{"compound": "clean (110) surface of molybdenum", "system": "C atom (bonded to H, 2 C and Mg, and to Mo of the surface; one of 2 alike) of intact adsorbed MgCp2, 0.89 nm⁻² coverage", "method": "r2SCAN+rVV10", "remark": "partly dissociated, with a bond stretched by over 18%", "bonded C–H distance [Å]": 1.10, "r(C-C) [Å]": 1.49, "bonded C–Mg distance [Å]": 2.44, "adsorbate–surface C–Mo bond length [Å]": 2.18, "z − z(top heavy atom of the adsorbate-free surface) [Å]": 2.4}
{"compound": "polar orthorhombic (Pca21) HfO2 with Si on 6.25% of the cation sites and Ti on 6.25% of the cation sites", "system": "no applied stress, one SQS realization with cell contents Hf28Si2Ti2O64", "method": "HSE06 hybrid DFT", "remark": "not checked against measurements; the polar phase is strongly distorted", "lattice parameter a [Å]": 5.366, "unit-cell dimension along the b axis [Å]": 4.960, "lattice parameter c [Å]": 5.055}
{"compound": "reaction Al(acac)I* → Al(acac)* + I* on Al/Cu-terminated θ-CuAl2(101)", "system": "acac: acetylacetonate", "method": "r2SCAN+rVV10//rev-vdW-DF2", "remark": "the same calculation in rev-vdW-DF2 missed its lab check", "activation energy (Ea) relative to the adsorbed reactant state [eV]": 0.32}
{"compound": "the reaction Mo(NH3)I3* → Mo(NH2)I3* + H* on Mo/N-terminated β-Mo2N(001)", "method": "harmonic transition-state theory on RPBE//rev-vdW-DF2", "remark": "close to its periodic image, so may depend on the cell's size; only an estimate, as no saddle converged", "log10 kf(200 °C) in s⁻¹": 8.1, "log10 kf(300 °C) in s⁻¹": 8.9, "log10 kf(400 °C) in s⁻¹": 9.5}
{"compound": "H interstitial close to the Si(001)/Si2N2O interface", "system": "0.5 Å on the Si side of interface 1, coordinated by 1 Si at charge +1 and by 1 Si at charge -1", "method": "HISS", "remark": "one site in one model; shallow levels aren't counted; includes a wider rearrangement of the stack", "equilibrium charge state at EF = E_VBM of Si [e]": 1, "stable charge state at the Si CBM [e]": -1}
{"compound": "Al-substituting Mg at the [001] symmetric tilt Σ5 (310) grain boundary in CsCl-type IrAl", "system": "lowest-energy site, one solute atom per 0.85 nm²", "method": "r2SCAN meta-GGA", "r_min(Mg–Ir) measured from the solute [Å]": 2.77, "r_min(Mg–Al) measured from the solute [Å]": 2.99, "QTAIM charge of the Mg solute [e]": 1.64, "Voronoi polyhedral volume of the Mg solute atom [Å3]": 16.5}
{"compound": "Ga on As's site near the interface of Al2O3 on cation-terminated In0.5Ga0.5As(001)", "system": "0.7 Å into the In0.5Ga0.5As from interface 2, the lower cation-terminated (001) face of In0.5Ga0.5As against Al2O3, at a site bonded to 2 Ga + 2 In", "method": "HSE06 hybrid DFT", "remark": "one site in one model; includes a wider rearrangement of the stack; the defect moves or rebonds away from this site; not converged with the cell's size; this method missed its lab check", "energy of the +2/0 transition level relative to the valence-band edge of In0.5Ga0.5As [eV]": 0.52, "(+2/0) charge transition level below the CBM of In0.5Ga0.5As [eV]": 0.00, "ε(+2/0) − E_VBM, a-Al2O3 [eV]": 2.45, "trap depth below the conduction band of amorphous Al2O3, +2/0 transition [eV]": 2.99}
{"compound": "scission of the Si-N bond of Si(NH2)2(OH)-N(SiH3)2 (a Si3N4 model cluster) by H2F3⁻ in aqueous solution", "system": "3 added explicit waters, c(etchant) = 1 mol/L, along the associative path", "method": "ωB97M-V/C-PCM//B3LYP-D4", "remark": "this method missed its lab check; the change with temperature is unreliable; probably overstates the barrier, as another protonated group would leave first; ωB97M-V's Si-N barriers are far below those from measured etch rates", "log10 of the per-bond transition state theory rate in s⁻¹ at 80 °C in 1 M etchant": 0.0}
{"compound": "Si2Ti", "space_group": "Cmcm", "system": "migration of the Li interstitial, a < c < b", "method": "optB86b-vdW on r2SCAN geometries", "remark": "not checked against measurements", "Em in the (010) plane [eV]": 2.16, "barrier to long-range 3D migration [eV]": 2.74, "solution energy at the highest saddle point, relative to bulk Li [eV]": 4.10}
{"compound": "first transition state in the aqueous oxidation of the Si-Ge bond of SiH(GeH3)(OH)-GeH3 (a cluster model of SiGe) by H2O2 with F⁻", "system": "3 further explicit waters, etchant at 1 mol/L, its parts already together, multistep oxidation; at this point: Si-O forms and H transfer", "method": "B3LYP-D4/C-PCM", "length of the Si–Ge bond to the leaving group [Å]": 2.404, "magnitude of the imaginary vibrational frequency [cm⁻¹]": 128, "length of the partially formed Si-O bond [Å]": 2.192, "∠(incoming group···central atom–leaving group) [deg]": 82}
{"compound": "HfO4Zr", "space_group": "Pc", "system": "W–C defect pair (W_Hf–C_O), polar orthorhombic phase, Hf and Zr in alternate (001) planes, charge +1, spin 1/2, on the O site with 2 Hf and 1 Zr at a mean 2.11 Å, about C1 symmetry, nucleus: Zr with 6 O at 2.03 to 2.26 Å and 1 C at 2.36 Å, 2.36 Å from the atom with the most spin", "method": "PBEsol on HSE06 geometries", "remark": "hardly checked against measurements for such a metal; this charge is never the stable one; the isotropic part is numerically unsure by about 3 MHz; the isotropic part lacks core polarization", "a_iso(⁹¹Zr) [MHz]": 2.51}
{"compound": "shorted MIM structure with nickel-terminated NiAl(001) plates and a (001)-oriented P4mm KNbO3 insulator", "system": "16 cation planes thick, ending in NbO2 below and KO above, CsCl-type NiAl strained to fit the film, abrupt single-domain model, polarized toward the top interface, reached by spontaneous reversal from the opposite polarity, planes counted from the interface that the polarization points away from", "method": "r2SCAN+rVV10", "remark": "not checked against measurements", "mean net Bader charge on the cations of cation layer 1 [e]": 2.57, "mean net Bader charge on the cations of cation layer 2 [e]": 0.83, "mean net Bader charge on the cations of cation layer 3 [e]": 2.84, "mean net Bader charge on the cations of cation layer 4 [e]": 0.83, "mean net Bader charge on the cations of cation layer 5 [e]": 2.85, "mean net Bader charge on the cations of cation layer 6 [e]": 0.83}
{"compound": "transition state for the gas-phase ligand-exchange reaction HfHI3 + SiH4 → HfH2I2 + SiH3I", "system": "along the singlet reaction coordinate", "method": "ωB97X-D3(BJ)", "r_Si–I (forming bond) [Å]": 2.65, "Mayer bond order (MBO) of the Si–I bond being formed": 0.74}
{"compound": "GaSb (F-43m) with 6.25% of the Sb atoms replaced by Se (1.1×10²¹ cm⁻³)", "system": "ordered doping with neutral centers, lattice parameters constrained to undoped r2SCAN+rVV10 values, excluding spin-orbit coupling", "method": "HSE06 on r2SCAN geometries", "remark": "not checked against measurements; the mass is rough, as the band is strongly mixed", "folding-corrected band slope dE/dk at the Fermi surface relative to the undoped band's": 0.93}
{"compound": "amorphous indium zinc oxide with an atomic In:Zn ratio of 2:1", "system": "O atom (bonded to 3 In and 1 Zn; 3.21 Å from the defect) at an O vacancy (charge +2; the missing O was bonded to 3 In and 1 Zn; nearest metals In at 2.3 Å, In at 2.5 Å, In at 2.6 Å, In at 2.8 Å and Zn at 2.9 Å)", "method": "r2SCAN meta-GGA", "remark": "such values missed their lab check; a learned potential made the glass; includes a lasting rearrangement of the glass; the sign means little, as η is near 1", "¹⁷O quadrupole coupling C_Q (eQV_zz/h) [MHz]": -2.90, "asymmetry parameter η of the electric field gradient tensor": 0.91}
{"compound": "bare m-HfO2(001) surface", "system": "etch step Br2(g) → Br (on 1 Hf and 1 O) + Br (on 2 Hf), with the surface's Hf-O formed, and Hf-O parted (Br2 breaking its Br-Br bond), in-plane supercell area: 1.06 nm2", "method": "r2SCAN+rVV10", "remark": "the saddle covers only a later part of the step; the surface is metastable, as it has a lower form", "r‡(Br-Br), bond cleaved in the reaction [Å]": 3.44, "lower bound on ν‡, the imaginary frequency at the saddle point [cm⁻¹]": 57}